r2SCAN run on HfAgAuZn (F-43m) finished: density of states at the Fermi energy = 0.40 per eV per atom
r2SCAN run on LaPdAg4 (F-43m) finished: density of states at the Fermi energy = 0.68 per eV per atom
r2SCAN run on MnNi4Pt (Cmmm) finished: density of states at the Fermi energy = 0.67 per eV per atom
r2SCAN run on Mg2NbPd8 (C2/m) finished: density of states at the Fermi energy = 0.56 per eV per atom